DFT results

Formula; Method; Remark; Energy of the proposed path's top above the adsorbed reactant [eV]
bond scission in SiF₂CH₃* yielding SiFCH₃* + F* on hexagonal MoSi₂(10-11) terminated by Si atoms; optB88-vdW//rev-vdW-DF2; "the same calculation in rev-vdW-DF2 missed its lab check; no saddle was found on the path"; 0.00
surface reaction MoO(N(CH₃)₂)(ads) → Mo(N(CH₃)₂)(ads) + O(ads) on Mo(110); r²SCAN+rVV10//rev-vdW-DF2; "the same calculation in rev-vdW-DF2 missed its lab check; no saddle, as the path falls straight to the products"; 0.42